First-principles data

transition-state theory on r²SCAN+rVV10 predicts that the reaction SiHCl3 → SiHCl2* + Cl* (dissociative adsorption) on TiN(100) surface, no adsorbates or surface termination groups (surface supercell of 1.16 nm²) (remark: this method missed its lab check on barriers) has a log10 of the rate constant of crossing the barrier in s⁻¹ (from the adsorbed state, 100 °C) of 7.9, a log10 of the rate constant of crossing the barrier in s⁻¹ (from the adsorbed state, 200 °C) of 9.1, a log10 of the rate constant of crossing the barrier in s⁻¹ (from the adsorbed state, 300 °C) of 9.8 and a log10 of the rate constant of crossing the barrier in s⁻¹ (from the adsorbed state, 400 °C) of 10.3. B3LYP-D4/C-PCM gives the first transition state in the aqueous cleavage of the Si-O bond of Si(OSiH3)(OH)2-OSiH3 (a cluster model of SiO2) by F⁻ (no further explicit waters, etchant at 1 mol/L, associative path; at this point: Si-F forms) a Si-O distance (bond to the leaving group) of 1.641 Å, a magnitude of the imaginary frequency of 121 cm-1, a Si-F distance (forming bond) of 2.367 Å and an angle between the forming bond and the bond to the leaving group of 79 degrees. HSE06//r²SCAN+rVV10 gives the removal of one surface atom as NH3(g) on HF/β-Si₃N₄(0001) (reconstructed, initially bare, HF coverage 4.7 nm⁻²) (cell area 1.50 nm²) (remark: not checked against measurements; a rebuilt layer, which a real surface needn't reach; an upper bound) a removal energy (at the easiest site found, with any ligands taken from the surface) of 5.88 eV. r²SCAN predicts that interstitial H in amorphous In-W-Zn oxide (In:W:Zn = 3:1:2) (charge +1, as a hydroxyl whose O is bonded to Zn at 1.92 Å, Zn at 2.08 Å, Zn at 2.12 Å, with the next O 1.54 Å from H) (remark: a learned potential made the glass; this method's wavenumbers just missed their lab check) has a harmonic O-H stretch wavenumber of 2767 cm-1, a O-H bond length of 1.012 Å and a Bader charge of H of 0.63 e. BEEF-vdW on rev-vdW-DF2 geometries gives an ordered monolayer of the alkyne C20H38 (R-C≡CH → RCC* + ½ H2, R = octadecyl) on clean rhodium (111) surface (4.02 molecules/nm², 1 per cell) (remark: this kind of calculation missed its lab check; such changes were mostly too negative) a change in work function on coating of -1.33 eV. LAK on r²SCAN geometries gives an In atom (bonded to 6 O at 2.13 to 2.33 Å) in amorphous In-Ga oxide (In:Ga = 2:1) (defect-free, quenched sample 3) (remark: such values missed their lab check, which had only other elements; a learned potential made the glass) a quadrupole coupling C_Q of ¹¹⁵In of 144 MHz. r²SCAN+rVV10 predicts that a single Al adatom at a close-packed step on the Ag(100) surface (remark: this method missed its lab check on barriers) has a hopping barrier on the upper terrace of 0.631 eV, a hopping barrier along the step's foot of 0.419 eV, a barrier for descending the step by a hop, from its upper edge of 0.804 eV, a Ehrlich-Schwoebel barrier by a hop (descent saddle less terrace saddle) of 0.256 eV, a barrier for descending the step by exchange, from its upper edge of 0.263 eV and a Ehrlich-Schwoebel barrier by exchange (descent saddle less terrace saddle) of -0.284 eV. LC-ωPBE-D3(BJ)/SMD//B3LYP-D4 gives the breaking of the Si-O bond in a cluster model of SiO₂, SiF₃-OSiH₃, on reaction with F⁻ in the aqueous phase (3 additional explicit water molecules, 1 M etchant, associative mechanism) (remark: this method missed its lab check; the change with temperature is unreliable) a log10 of the Eyring rate per bond in s⁻¹ (80 °C, 1 mol/L of etchant) of 6.8.